First-principles data

ditungsten boride (W2B) [I4/mcm] by HSE06 hybrid DFT -> density of states within about 0.4 eV of the Fermi level 0.414 states/eV per atom